DFT results

Within rev-vdW-DF2, the (110) face of orthorhombic YAl2N3 (Cmc2_1, orthorhombic) (5.0 Å thick film) is found to have an ionization energy of 3.7 eV.

The (010) face of monoclinic GaAl3PAs3 (Cm, monoclinic) (6.0 Å thick film) was studied in HSE06@PBE, where its ionization energy equals 5.8 eV.

Within DFT-r2SCAN, the (110) face of orthorhombic SnSeS (Imma, orthorhombic) (8.0 Å thick film) is found to have an ionization energy of 6.0 eV.

The (010) face of monoclinic ordered Rb0.4K0.6Cl (C2/m, monoclinic) (5.3 Å thick film) was studied in DFT-PBEsol, where its ionization energy equals 5.6 eV.

The (11-20) face of hexagonal KSrCO3F (P-6m2, hexagonal) (5.2 Å thick film) was studied in DFT-r2SCAN, where its ionization energy equals 5.5 eV.

The (110) face of orthorhombic ordered Ge0.5Si0.5O2 (C222_1, orthorhombic) (5.0 Å thick film) was studied in vdW-DF-cx, where its ionization energy equals 8.4 eV.

Within DFT-PBEsol, the (110) surface of InTe (C2/m) (8.3 Å film) is found to have an ionization energy of 5.2 eV.

Within DFT (LDA), the (001) surface of galena (PbS) (Fm-3m) (18.0 Å film) is found to have an ionization energy of 4.8 eV. When PbS (Fm-3m) is measured, the ionisation energy is 5 eV (photoemission threshold).

Within HSE06@PBE, the (100) surface of monoclinic GaAlO3 (C2/m) (11.8 Å film) is found to have an ionization energy of 8.5 eV.

Within DFT-PBE, the (10-10) face of trigonal MgZn5O6 (P31m, trigonal) (14.8 Å thick film) is found to have an ionization energy of 6.2 eV.

Within DFT-PBEsol, the (010) face of orthorhombic PbSnS2 (Amm2, orthorhombic) (8.1 Å thick film) is found to have an ionization energy of 5.2 eV.

Within r2SCAN+rVV10, a freestanding sheet of trigonal ordered Hf0.25Zr0.75Se2 (P-3m1, trigonal) (1-layer slab) is found to have an ionization energy of 5.9 eV.